Calculated properties

Task: estimate the r2SCAN+rVV10 result for CsMnP (#129) (temp. 600 K).
Answer: cubic forces at classical thermal displacements percent of harmonic 29, four phonon percent of heat carrying phonons scattering 18 and tunnelling percent of conductivity 4

Q: What does r2SCAN meta-GGA give for BLa3S6 (#36) (temp. 600 K)?
A: The cubic forces at classical thermal displacements percent of harmonic is 26, the four phonon percent of heat carrying phonons scattering is 12 and the tunnelling percent of conductivity is 20.

Q: What does r2SCAN+U give for B2BaMnO6 (#148) (temp. 600 K)?
A: The cubic forces at classical thermal displacements percent of harmonic is 20, the four phonon percent of heat carrying phonons scattering is 17 and the tunnelling percent of conductivity is 13.

Q: What does r2SCAN meta-GGA give for MgO4Te (#65) (temp. 600 K)?
A: The cubic forces at classical thermal displacements percent of harmonic is 18, the four phonon percent of heat carrying phonons scattering is 11 and the tunnelling percent of conductivity is 3.

Task: estimate the r2SCAN meta-GGA result for PbSb2O6 (lead metaantimonate) (#162) (temp. 600 K).
Answer: cubic forces at classical thermal displacements percent of harmonic 18, four phonon percent of heat carrying phonons scattering 19 and tunnelling percent of conductivity 12

Task: estimate the r2SCAN meta-GGA result for GeNa2S3 (#14) (temp. 300 K).
Answer: cubic forces at classical thermal displacements percent of harmonic 20, four phonon percent of heat carrying phonons scattering 12 and tunnelling percent of conductivity 22

Q: What does r2SCAN meta-GGA give for O2SSeSr2Zn2 (#156) (temp. 300 K)?
A: The cubic forces at classical thermal displacements percent of harmonic is 22, the four phonon percent of heat carrying phonons scattering is 10 and the tunnelling percent of conductivity is 2.

Task: estimate the r2SCAN+rVV10 result for Cl6NaRb2Rh (#164) (temp. 300 K).
Answer: cubic forces at classical thermal displacements percent of harmonic 23, four phonon percent of heat carrying phonons scattering 16 and tunnelling percent of conductivity 17

Task: estimate the r2SCAN meta-GGA result for MgZnO2 (P3m1) (at 300 K).
Answer: cubic forces at classical thermal displacements percent of harmonic 19, four phonon percent of heat carrying phonons scattering 11 and tunnelling percent of conductivity 3

Q: What does r2SCAN meta-GGA give for AgZn2AlS4 (I-42m) (at 300 K)?
A: The cubic forces at classical thermal displacements percent of harmonic is 20, the four phonon percent of heat carrying phonons scattering is 23 and the tunnelling percent of conductivity is 2.

Task: estimate the r2SCAN meta-GGA result for Ba2O10Ru3 (#12) (temp. 600 K).
Answer: cubic forces at classical thermal displacements percent of harmonic 24, four phonon percent of heat carrying phonons scattering 20 and tunnelling percent of conductivity 51

Q: What does r2SCAN+rVV10 give for Ca3P2 (calcium phosphide) (#12) (temp. 300 K)?
A: The cubic forces at classical thermal displacements percent of harmonic is 18, the four phonon percent of heat carrying phonons scattering is 10 and the tunnelling percent of conductivity is 13.

Task: estimate the r2SCAN+rVV10 result for La3AgSnSe7 (P63) (at 600 K).
Answer: cubic forces at classical thermal displacements percent of harmonic 27, four phonon percent of heat carrying phonons scattering 13 and tunnelling percent of conductivity 30

Task: estimate the r2SCAN meta-GGA result for Gd2Ge2O7 (Fd-3m) (at 300 K).
Answer: cubic forces at classical thermal displacements percent of harmonic 12, four phonon percent of heat carrying phonons scattering 12 and tunnelling percent of conductivity 10

Task: estimate the r2SCAN+rVV10 result for BaAu2SnS4 (C2221) (at 300 K).
Answer: cubic forces at classical thermal displacements percent of harmonic 20, four phonon percent of heat carrying phonons scattering 13 and tunnelling percent of conductivity 8

Task: estimate the r2SCAN meta-GGA result for FeOPdTe (#129) (temp. 300 K).
Answer: cubic forces at classical thermal displacements percent of harmonic 26, four phonon percent of heat carrying phonons scattering 15 and tunnelling percent of conductivity 5